{"formula": "Pca2₁ Hf₀.₅Zr₀.₅O₂ with 6.25% Ni on cation sites, compensated by vacancies on 3.12% of O sites", "case": "zero stress, single Hf₁₅Zr₁₅Ni₂O₆₂ SQS, homogeneous polarization switching via the tetragonal phase", "xc": "r2SCAN+rVV10", "remark": "not checked against measurements; the tetragonal structure is distorted", "polarisation switching barrier [meV per formula unit]": 47.3, "energy of the switched state referenced to the as-built state, dopants staying on the same sites [meV per formula unit]": 10.9, "½ΔP on switching, c-axis component [μC cm⁻²]": 45.2}
{"formula": "non-crystalline InGaZnO₄", "case": "O atom (bonded to 2 In, 1 Ga and 1 Zn; 3.23 Å from the defect) at an O vacancy holding two H (charge +2; as one H on metal and a hydroxyl; the missing O was bonded to 1 In and 2 Ga; nearest metals Ga at 1.9 Å, Ga at 2.1 Å, In at 2.3 Å, Zn at 2.9 Å and Zn at 3.1 Å)", "xc": "r²SCAN", "remark": "such values missed their lab check; a learned potential made the glass; includes a lasting rearrangement of the glass", "C_Q(¹⁷O) [MHz]": 5.15, "EFG tensor asymmetry": 0.60}
{"formula": "Ru/α-Al₂O₃(0001) (single adatom, clean surface)", "xc": "GGA-PBEsol", "remark": "the same calculation in r2SCAN+rVV10 missed its lab check on metal adatoms; functionals disagree on its spin", "E_ads (vs. isolated atom, negative = bound) [eV]": -2.204}
{"formula": "amorphous oxide with a metal composition of In:Ga:Zn = 2:2:1", "case": "O atom (bonded to 3 Ga at 1.89 to 1.94 Å), quenched, defect-free, sample ID 4", "xc": "r2SCAN with semicore states", "remark": "such values missed their lab check; a learned potential made the glass", "C_Q(¹⁷O) [MHz]": 5.50}
{"formula": "β-Si₃N₄(0001) slab terminated by 6.0 NH₂ and 6.0 NH per square nanometer of surface", "case": "surface N atom (bonded to 2 H and Si, and to Ti of the adsorbate; level with the adsorbate-free surface's top heavy atom) beside intact adsorbed TiF4, 0.67 nm⁻² coverage", "xc": "r2SCAN ΔSCF on r2SCAN+rVV10 geometries", "remark": "its lab check passed, but had no case like this", "N 1s BE (vs. E_vac of the adsorbate-free surface, one-point calibration to experiment) [eV]": 403.22, "N 1s core-level shift with respect to the substrate line [eV]": 2.80, "N 1s CLS in the initial-state approximation, relative to the substrate peak [eV]": 2.11, "final-state term of ΔE_B(N 1s) relative to the substrate peak [eV]": 0.69}
{"formula": "amorphous oxide with a metal composition of In:Ga:Zn = 10:1:1", "case": "O atom (neighbours Zn at 1.92 Å (which has 4 O), In at 2.07 Å (6 O), In at 2.11 Å (6 O)), quenched sample no. 3, free of defects, convolved with a 1 eV broadening function, energies calibrated on the observed peak of ZnO", "xc": "r2SCAN with half a core hole", "remark": "not checked against measurements; a learned potential made the glass", "O K-edge XANES peak height (absolute cross section, peak 1 of 5) [Mb]": 0.90, "O K-edge XANES peak height (absolute cross section, 2nd of 5 peaks) [Mb]": 0.62, "O K-edge XANES intensity at the top of peak 3 of 5 (as a cross section) [Mb]": 0.97, "peak absorption cross section σ_peak at the oxygen K edge (4th peak out of 5) [Mb]": 0.78, "peak absorption cross section σ_peak at the oxygen K edge (5th peak out of 5) [Mb]": 0.58}
{"formula": "free-standing (100)-cut slab of Pbca TiO₂ (brookite) containing 6 layers of metal atoms", "case": "Miller indices referred to a 9.2 × 5.4 × 5.1 Å cell, 1 HF adsorbed per 28 Å² surface cell on each side", "xc": "r2SCAN on r2SCAN+rVV10 geometries", "remark": "not checked against measurements; these methods wrongly put other TiO2 phases below rutile", "total energy minus the energies of bulk rutile (P42/mnm) and isolated HF at 0 K [meV per cation]": 26.8, "parent-crystal energy referenced to the bulk P42/mnm rutile phase [meV per cation]": -28.7}
{"formula": "fluorinated monoclinic HfO2(-111), with 18.3 F per nm²", "case": "reaction Hf* + F* + SiBr4(g) → HfBr* + SiFBr3(g) at a top Hf atom (originally bonded to already come out onto the surface, 6.3 Å from its site, and has 6 F), in a rebuilt form of the surface, 1.31 nm² cell", "xc": "rev-vdW-DF2//r2SCAN+rVV10", "remark": "not checked against measurements; the surface has many rebuilt forms, and lower ones may exist; the surface is metastable, as it has a lower form", "energy of reaction for ligand uptake [eV]": -0.48}
{"formula": "gaseous octafluorocyclobutane (C4F8)", "case": "C atom (bonded to 2 F and 2 C; one of 4 alike), molecule in vacuo", "xc": "PBEsol ΔSCF on r2SCAN+rVV10 geometries", "C 1s core-electron binding energy (CEBE) relative to vacuum after calibration to a single measured line [eV]": 296.98, "XPS chemical shift of C 1s vs. C bonded to 4 H in CH₄(g) [eV]": 6.14}
{"formula": "gas-phase ion-pair formation e⁻ + Sb(iPr)Cl2 → Sb(iPr)Cl⁺ + Cl⁻ + e⁻", "xc": "PBE0-D3(BJ)//ωB97X-D3(BJ)", "remark": "not checked against measurements", "thermochemical reaction threshold ΔE(0 K) [eV]": 7.61}
{"formula": "4H-carborundum", "case": "O in an interstitial position neighboring an O dopant on a C site (Oᵢ–O_C), 4H polytype, charge +1, spin 1/2, on the hexagonal site of C, about Cs symmetry, nucleus: Si with 4 C at 1.88 to 1.90 Å, 3.05 Å from the atom with the most spin, mean of 2 alike", "xc": "DD-PBE0 on HSE06 geometries", "remark": "this charge is never the stable one", "Voronoi spin population of the atom [electrons]": 0.009}
{"formula": "α-cristobalite SiO₂(101) at a single-silanol coverage of 4.9 groups/nm²", "case": "etch step (*O)3Si(CH3) + HCl(g) → (*O)2SiCl(CH3) + *OH (HCl breaking the Si-O back bond), A_cell = 1.63 nm²", "xc": "r2SCAN+rVV10", "remark": "so low a frequency is only rough", "lower bound on the magnitude of the TS imaginary frequency [cm-1]": 131}
{"formula": "amorphous oxide with a metal composition of In:Ga:Zn = 3:1:1", "case": "Zn atom (neighbours O at 1.97, 2.03, 2.07 and 2.19 Å; H at 1.86 Å; nearest metal Zn at 2.96 Å; 1.79 Å from the defect) at an O vacancy holding one H (charge +1; as H on metal; the missing O was bonded to 2 In and 2 Zn; nearest metals Zn at 1.8 Å, In at 2.2 Å, Zn at 2.6 Å, In at 3.1 Å and Ga at 3.1 Å)", "xc": "r²SCAN", "remark": "such values missed their lab check; a learned potential made the glass", "⁶⁷Zn quadrupole coupling C_Q (eQV_zz/h) [MHz]": 16.8, "EFG tensor asymmetry": 0.68}
{"formula": "isolated neutral O–I atom pair", "case": "lowest state found, referenced to the free atoms", "xc": "scalar-relativistic Hartree-Fock", "remark": "not checked against measurements", "interatomic potential at 0.2 Å [eV]": 7814.8, "interatomic potential at 0.25 Å [eV]": 4819.6, "interatomic potential at 0.3 Å [eV]": 3178.9, "interatomic potential at 0.35 Å [eV]": 2218.6, "interatomic potential at 0.4 Å [eV]": 1601.5, "interatomic potential at 0.45 Å [eV]": 1170.2}
{"formula": "amorphous In-Ga-O with In:Ga = 1:2", "case": "Ga atom (neighbours O at 1.92, 1.96, 1.98, 2.00, 2.00 and 2.05 Å; nearest metal Ga at 2.86 Å; 4.53 Å from the defect) at an O vacancy (charge +1; the missing O was bonded to 2 In and 1 Ga; nearest metals Ga at 1.9 Å, In at 2.1 Å, In at 2.7 Å, Ga at 3.5 Å and Ga at 3.5 Å)", "xc": "r²SCAN", "remark": "a learned potential made the glass; this form is never the stable one in HSE06", "spin-up minus spin-down s-electron count in the atomic PAW sphere [electrons]": 0.002, "p-electron spin moment of the atom within its PAW sphere [electrons]": 0.000, "l = 2 spin population in the atom's PAW augmentation sphere [electrons]": 0.000}
{"formula": "conversion of the ring species cyclo[CH₂CH₂CH₂CHCH]* to cyclo[CH₂CH₂CHCHCH]* with release of H* onto Al/Co-terminated CoAl(110)", "xc": "optB88-vdW//rev-vdW-DF2", "remark": "the same calculation in rev-vdW-DF2 missed its lab check", "forward barrier E_a,fwd, referenced to the adsorbed reactant [eV]": 0.54, "transition-state energy relative to the gas-phase reactant [eV]": -0.72}
{"formula": "ZnEt2 adsorbed on AlN(0001), with NH2 on three in four of the top Al atoms and NH3 on the rest", "case": "adsorbed as the whole molecule, 1.00 per square nanometre", "xc": "RPBE-D3//r2SCAN+rVV10", "remark": "not checked against measurements; the slab has an unscreened polarization field", "adsorption energy (negative if bound) [eV]": -0.64}
{"formula": "the gas-phase dissociative electron attachment e⁻ + FNO2 → FNO + O⁻", "xc": "B2GP-PLYP-D3(BJ)//ωB97X-D3(BJ)", "remark": "not checked against measurements", "thermochemical reaction threshold ΔE(0 K) [eV]": 1.45}
{"formula": "cubic iridium (Ir)", "sg": "Fm3̄m", "case": "freestanding 1.78 nm (111) film, slab of 8 atomic layers, ordered H adlayer (7.8 atoms/nm²) on the top surface, 300 K, transport along [101̄], projected onto atomic spheres", "xc": "r²SCAN", "fraction of the ballistic conductance carried by the adsorbed H atoms [%]": 0.1, "layer-resolved ballistic conductance fraction (layer 1 from the top) [%]": 12.0, "layer-resolved ballistic conductance fraction (layer 2 from the top) [%]": 11.7, "layer-resolved ballistic conductance fraction (layer 3 from the top) [%]": 11.4, "layer-resolved ballistic conductance fraction (layer 4 from the top) [%]": 11.5, "layer-resolved ballistic conductance fraction (layer 5 from the top) [%]": 11.5}
{"formula": "ZrO₂:La,Nb (3.12 and 3.12 cat%, respectively) in the monoclinic P21/c phase", "case": "cell and ions relaxed to zero stress, single Zr₃₀LaNbO₆₄ SQS cell", "xc": "GGA-PBEsol", "orientationally averaged static dielectric constant, clamped cell": 21.6, "lowest eigenvalue of the clamped static dielectric tensor": 17.4, "median principal value of the static relative permittivity tensor, constant strain": 22.6, "maximum principal value of the clamped static dielectric tensor (constant strain)": 24.7}
{"formula": "gas-phase ion-pair formation e⁻ + SnCl(OMe) → Sn(OMe)⁺ + Cl⁻ + e⁻", "xc": "ωB97M-V//ωB97X-D3(BJ)", "remark": "not checked against measurements", "thermochemical reaction threshold ΔE(0 K) [eV]": 7.01}
{"formula": "gas-phase dissociation HfF2(NMe2)⁺ → HfF(NMe2)⁺ + F", "xc": "ωB97M-V//ωB97X-D3(BJ)", "remark": "not checked against measurements", "dissociation energy (T = 0 K) [eV]": 6.47}
{"formula": "gaseous MgH(OiPr)", "case": "name: hydrido(isopropoxo)magnesium", "xc": "ωB97M-V//ωB97X-D3(BJ)", "remark": "not checked against measurements", "IP_vert [eV]": 9.33, "adiabatic ionisation energy [eV]": 8.81, "adiabatic electron affinity EA_ad [eV]": 0.12, "vertical detachment energy (VDE) of the anion [eV]": 0.70}
{"formula": "Si(100)-(2×1) with every dimer capped by one OH and one H, the OH groups aligned on one side of the row", "case": "C atom (in C12H33HfN4; bonded to 3 H and N; one of 4 alike) of reacted Hf(NEtMe)4 (turned into C12H33HfN4 (with H from the slab, on O)), 0.42 nm⁻² coverage", "xc": "HSE06 ΔSCF on r2SCAN+rVV10 geometries", "remark": "not checked against measurements; other products may be lower", "C 1s core-level shift relative to C bonded to 3 H and one N in gas-phase Hf(NEtMe)4 [eV]": -1.26}